a-In-Ga-Zn-O (In:Ga:Zn = 5:1:6) containing an F_i defect, Q = -1, fluoride ion, CN = 3, r(Zn–F) = 1.95/2.05/2.12 Å by r²SCAN (remark: a learned potential made the glass) => highest harmonic wavenumber of the defect's atoms, with the host held 389 cm-1, Bader charge of that F -0.80 e
O interstitial in amorphous In-Ga-O (In:Ga = 1:2), charge -2, as an oxide ion, with O bonded to Ga at 1.85 Å, Ga at 1.89 Å, In at 2.22 Å by r²SCAN (remark: a learned potential made the glass) => highest harmonic wavenumber of the defect's atoms, with the host held 677 cm-1, Bader charge of that O -1.33 e
F interstitial in amorphous Ga<sub>2</sub>O<sub>3</sub>, defect charge -1, fluoride anion with Ga–F bonds of 2.01 Å and 2.02 Å by r²SCAN (remark: a learned potential made the glass) => highest harmonic wavenumber of the defect's atoms, with the host held 362 cm-1, Bader charge of that F -0.80 e
amorphous indium zinc oxide (5:1 In:Zn) with one O replaced by F, charge -1, as a fluoride ion, with two electrons trapped near it, with F bonded to In at 2.12 Å, In at 2.30 Å, In at 2.65 Å by r²SCAN (remark: a learned potential made the glass; in a larger cell the conduction band may take its electrons) => highest harmonic wavenumber of the defect's atoms, with the host held 407 cm-1, Bader charge of that F -0.82 e